| compound | space group | case | functional | remark | result |
|---|---|---|---|---|---|
| zinc-blende GaAs | F-43m | S on As's site next to a vacancy of Ga, net spin 2 μB at charge 0 and 1 μB at charge -1 | DFT-HSE06 | the spin is unsure; from an extrapolated curve; such values missed their lab check | relaxation energy (charge 0, from the geometry of charge -1) 0.14 eV; Huang Rhys factor (charge 0, from the geometry of charge -1) 12 |
| argutite (germanium(IV) oxide) | - | Zn substitutional on Ge (Zn_Ge), net spin 3 μB at charge +1 and 2 μB at charge 0 | DFT-HSE06 | from an extrapolated curve; such values missed their lab check | relaxation energy (charge +1, from the geometry of charge 0) 0.64 eV; Huang Rhys factor (charge +1, from the geometry of charge 0) 10 |
| Si2N2O (disilicon dinitride oxide) | Cmc21, #36 | Cu substitutional on Si (Cu_Si), net spin 3 μB at charge 0 and 2 μB at charge -1 | DD-r²SCAN | such values missed their lab check | relaxation energy (charge 0, from the geometry of charge -1) 0.98 eV; Huang Rhys factor (charge 0, from the geometry of charge -1) 18; effective phonon energy (charge 0, along the 0/-1 configuration coordinate) 46 meV; relaxation energy (charge -1, from the geometry of charge 0) 1.08 eV; Huang Rhys factor (charge -1, from the geometry of charge 0) 18; effective phonon energy (charge -1, along the 0/-1 configuration coordinate) 51 meV |
| InGaZnO4 (indium gallium zinc oxide) | P2/m, #10 | complex of the O self-interstitial and the O self-interstitial (O_i–O_i), with its cations ordered, net spin 0 μB at charge +2 and 1 μB at charge +1, in a metastable form at charge +2 | DFT-r2SCAN | a lower electronic state was found; one charge is never the lowest (negative U); the pair isn't bound at some charges; one charge would lose its carrier to a band; such values missed their lab check | relaxation energy (charge +2, from the geometry of charge +1) 0.29 eV; Huang Rhys factor (charge +2, from the geometry of charge +1) 5.3; effective phonon energy (charge +2, along the +2/+1 configuration coordinate) 15 meV; relaxation energy (charge +1, from the geometry of charge +2) 0.31 eV; Huang Rhys factor (charge +1, from the geometry of charge +2) 5.9; effective phonon energy (charge +1, along the +2/+1 configuration coordinate) 20 meV |